Computed values

DFT (r2SCAN) predicts that GeS in P212121 has an electron mass (along c) of 0.20 m_e, an electron mass (along b) of 0.46 m_e and an electron mass (along a) of 0.94 m_e.

DFT (r2SCAN) gives Ba2NiPt4Sb3 in P-4m2 an energy of formation of -0.75 eV per atom.